crystal & symmetry & method & volume, as a learned potential alone relaxes it [Å³ per atom] & formation energy, as a learned potential alone relaxes it [eV per atom] & energy above rivals, as a learned potential alone relaxes it [meV per atom] \\
\hline
CsAuBr6 & R-3 & the learned potential PET-MAD, at its own relaxed structure and not DFT's & 33.48 & -0.544 & 133 \\
KBaTeCl2 & P4/nmm & a learned potential, which relaxed it where DFT didn't & 31.76 & -2.130 & 99 \\
Mg3NiAl3Si2 & P-62m & a learned potential, which relaxed it where DFT didn't & 16.45 & -0.241 & 46 \\
La6Mg2Al & P-62m & a learned potential, which relaxed it where DFT didn't & 31.88 & -0.104 & 53 \\
Zr5Sn & Cmmm & a learned potential, which relaxed it where DFT didn't & 22.23 & -0.270 & 29 \\
Cs3Au4 & Immm & a learned potential, which relaxed it where DFT didn't & 35.19 & -0.121 & 67 \\
Ni3Be4 & P4/mmm & a learned potential, which relaxed it where DFT didn't & 9.52 & -0.212 & 201 \\
LiHfRuSn & F-43m & a learned potential, which relaxed it where DFT didn't & 16.40 & -0.508 & 100 \\